Simulation summary

rev-vdW-DF2 predicts that SiHCl3 adsorbed at 1.3 iPr-amd nm⁻² precoverage on the Si-terminated CoSi2(111) surface (1.49 nm² cell, iPr-amd: N,N'-diisopropylacetamidinate) (remark: this method missed its lab check on clean surfaces) has an adsorption energy (negative values indicate binding) of -0.42 eV.
r2SCAN+rVV10 predicts that a gain peak (mostly the Ge-H stretch of GeH3 bonded to Ge) in the infrared difference spectrum (after less before, reacting groups only, field normal to the surface, 20 cm-1 line width) of the step Ge2H6(g) → GeH3* + GeH3* (at two bonded surface atoms (bare Ge and bare Ge)) on otherwise H-covered Si(110) (1.3 nm² cell) (remark: not checked against measurements; the product may have lower forms) has an increase in infrared intensity per cell (equivalent single line of the same height) of 4.7 km/mol.
LAK on r2SCAN geometries predicts that a Ga atom (bonded to 4 O; 3.14 Å from the defect) at an O vacancy holding one H (charge +1; as H on metal; the missing O was bonded to 3 In; nearest metals In at 2.0 Å, In at 2.1 Å, In at 2.4 Å, Ga at 3.1 Å and Zn at 3.3 Å) in amorphous indium gallium zinc oxide with an atomic ratio of In:Ga:Zn = 2:3:1 (remark: such values missed their lab check; a learned potential made the glass) has a NQCC C_Q for Ga-71 of -15.0 MHz.
HSE06 on r2SCAN geometries predicts that a Zn atom (bonded to 4 O; 3.71 Å from the defect) at an O vacancy holding one H (charge +1; as H on metal; the missing O was bonded to 2 Ga and 1 Zn; nearest metals Ga at 1.9 Å, Ga at 1.9 Å, Zn at 2.3 Å, Zn at 3.6 Å and Zn at 3.7 Å) in amorphous In-Ga-Zn oxide (In:Ga:Zn = 1:4:1) (remark: such values missed their lab check; a learned potential made the glass; the sign means little, as η is near 1) has a ⁶⁷Zn quadrupole coupling constant (C_Q) of -17.9 MHz.
rev-vdW-DF2 predicts that Al(acac)I adsorbed on Al-terminated NiAl(100) (acac: acetylacetonate) has a d(Al–I) in the adsorbate of 2.51 Å.
r2SCAN+rVV10 with HSE06 band edges gives interstitial Pt in zinc-blende InSb (F-43m) (in the growth that favours it most, with chemical potentials relative to the elements of -1.27 eV for Pt) (remark: an unsure finite-size correction; a lower state may be missing; the defect may not keep this charge in a larger cell; not checked against measurements) a formation energy E_f of the defect with charge +3 for a Fermi level at the top of the valence band of 3.09 eV, a formation energy E_f of the defect with charge +2 for a Fermi level at the top of the valence band of 2.47 eV and a formation energy E_f of the defect with charge +1 for a Fermi level at the top of the valence band of 2.31 eV.
LAK on r2SCAN geometries predicts that an O atom (bonded to 4 Zn; 3.86 Å from the defect) at interstitial H (charge -1; as a hydroxyl; nearest metals Zn at 2.5 Å, Zn at 2.5 Å, Zn at 2.8 Å, Zn at 2.9 Å and Ga at 3.0 Å) in amorphous Ga-Zn oxide (Ga:Zn = 1:5) (remark: such values missed their lab check; a learned potential made the glass; metals trap two of the electrons, and in HSE06 such forms are almost never as stable as charge +1; includes a lasting rearrangement of the glass) has a ¹⁷O quadrupole coupling C_Q (eQV_zz/h) of 2.96 MHz.
r2SCAN+rVV10 gives a shorted capacitor of wurtzite Al0.67Sc0.33N (0001) between Pt(111) electrodes (8 cation planes thick, ordered alloy with zigzag chains of the rarer cation, fcc Pt strained to fit the film, abrupt single-domain model, with W in place of the metal of the electrode's first plane at its top interface) (remark: not checked against measurements; an electrode reconstructed; such voltages were far off in lab checks, mostly with the wrong sign) a built-in potential at zero displacement field (top minus bottom electron barrier) of -0.89 V.
r²SCAN gives GaSb (F-43m) with a substitutional magnesium concentration of 1.1×10²¹ cm⁻³ (6.25% of the gallium sublattice) (regular array of uncharged dopant atoms, r2SCAN+rVV10-optimized cell of the undoped host, spin-orbit effects omitted) (remark: not checked against measurements) a p/NA of 1.
DFT-LDA gives antipolar orthorhombic (Pbca) ZrO2 with Ga on 6.25% of the cation sites and V on 6.25% of the cation sites (stress-free, one quasi-random Zr28Ga2V2O64 cell) (remark: not checked against measurements) a smallest pseudocubic lattice constant of 4.944 Å, an intermediate pseudocubic lattice parameter of 5.004 Å and a longest pseudocubic lattice constant of 5.168 Å.
GGA-PBEsol gives diffusion of the Mo self-interstitial along the coincidence interface of tetragonal MoSi2(110) with Ta-terminated WC-type TaN(0001) (commensurate 4:9 interface supercell, rotated 0.1°, TaN strained 2.8%/2.5%) (remark: the same calculation in r2SCAN missed its lab check; an idealized interface; may depend on the cell's width; the defect's lowest form includes an antisite, and might come apart) a defect segregation energy, E_seg, from the MoSi2 bulk to the boundary (negative for attraction) of -3.54 eV.
GGA-PBEsol gives the band of the antisymmetric deformation of CH3 bonded to three Ru (2 modes per cell) at the reacting site after the step SiMe3* → SiMe2* + Me* (earlier: SiMe3(NMe2) dissociates at its bond to NMe2) on bare Ru(0001) (1.0 nm² cell) (remark: not checked against measurements; the product may have lower forms) an integrated IR absorption intensity per cell, polarised along the surface normal of 0.1 km/mol.